SrTa2O6 (P4/mmm); r²SCAN; mass density 7.35 g/cc; ΔE vs. competing phases 27 meV per atom; cohesive energy of the solid 7.13 eV atom⁻¹
Cu5Al9TiS20 (Cm), (20-3) face; r²SCAN; E_surf 0.62 J/m^2
OsAsS (Pbca); r²SCAN+rVV10; r2SCAN phonon thermal conductivity in the a direction at room temperature from Boltzmann transport theory 29.53 W/m·K; component of the lattice thermal conductivity tensor along b at room temperature (DFT-r2SCAN, BTE) 31.93 W/m·K; κ_ph ∥ c (300 K, BTE, r2SCAN) 27.82 W/m·K; phonon MFP at 50% of cumulative κ_L at room temperature from the Boltzmann transport equation with r2SCAN 154.6 nm; isotropic average of the lattice thermal conductivity tensor at room temperature without isotopic disorder (phonon Boltzmann equation, r2SCAN meta-GGA) 30.40 W/m·K; relative weight of four-phonon processes in the scattering of heat-conducting phonons at room temperature (r2SCAN Boltzmann transport) 1.2 %
As2TeSe2 (R-3m); HSE06+D3 (remark: without LO-TO splitting); highest Γ-point phonon frequency 248 cm⁻¹
SmAl2C2 (Pnma); r²SCAN; cell volume per atom 13.0 Å³/atom
YTcB2 (Pnma), temperature: 300; r²SCAN; relative weight of four-phonon processes in the scattering of heat-conducting phonons at room temperature (r2SCAN Boltzmann transport) 2.8 %; phonon MFP at 50% of cumulative κ_L at room temperature from the Boltzmann transport equation with r2SCAN 104.5 nm
SiO2 (I-42d), temperature: 600; GGA-PBEsol; κ_L in the highest-conductivity direction (BTE, PBEsol, 600 K) 4.07 W/m·K; PBEsol-BTE mean phonon thermal conductivity at 600 K neglecting phonon-isotope scattering 4.07 W/m·K; relative contribution of four-phonon processes to the scattering of heat-carrying modes at 600 K, from the Boltzmann transport equation with the PBEsol functional 45.0 %; phonon mean free path at 50% cumulative lattice thermal conductivity at 600 K (BTE, PBEsol) 2.4 nm; κ_L along a at 600 K (PBEsol, phonon BTE) 4.07 W/m·K; κ_L along b at 600 K (BTE, PBEsol) 4.07 W/m·K
ZnSbAsO4 (Pbam); Meep, on r²SCAN+rVV10 with the gap of HSE06; extinction ratio of the wire-grid polariser at a wavelength of 193 nm 31.9 dB; TM transmittance of the wire-grid polarizer at 193 nm 31 %
Mo3RuAl5B3 (Cmcm); r²SCAN; magnetization M 0.00 μB/atom
ZnAlON (Pca2_1); r²SCAN; E_form -1.69 eV atom⁻¹
BeB2O4 (R-3), temperature: 300; r²SCAN; lattice thermal conductivity along the most conductive direction at room temperature (BTE, r2SCAN) 129.03 W/m·K; isotropic average of the lattice thermal conductivity tensor at room temperature without isotopic disorder (phonon Boltzmann equation, r2SCAN meta-GGA) 98.94 W/m·K; relative weight of four-phonon processes in the scattering of heat-conducting phonons at room temperature (r2SCAN Boltzmann transport) 1.8 %; phonon MFP at 50% of cumulative κ_L at room temperature from the Boltzmann transport equation with r2SCAN 310.3 nm; r2SCAN phonon thermal conductivity in the a direction at room temperature from Boltzmann transport theory 81.20 W/m·K; component of the lattice thermal conductivity tensor along b at room temperature (DFT-r2SCAN, BTE) 81.20 W/m·K
Li5Sr2Mg2O2F9 (P4mm); r²SCAN; cell volume per atom 10.8 Å³/atom
NaZnGa3As2Se2 (P3m1); r²SCAN; magnetization M 0.00 μB/atom
Nd7Mn9O28 (Pm); r²SCAN+U, Reuss's bound at 300 K; Reuss bound on the bulk modulus at room temperature calculated with r²SCAN+U 177.9 GPa
Li5B6C6 (P-31m); r²SCAN; bulk elastic modulus 144 GPa
Au5HgSi (P4/mmm); r²SCAN; magnetization M 0.00 μB/atom